First-principles data

the reactant complex of the gas-phase ligand exchange Ti(N(CH3)2)3Cp + AlH3 → TiH(N(CH3)2)2Cp + AlH2(N(CH3)2) (singlet spin state) was studied in ωB97X-D3(BJ), where its Al-N distance (bond that the reaction forms) equals 2.01 Å and its Al-N Mayer bond order (bond that the reaction forms) equals 0.53.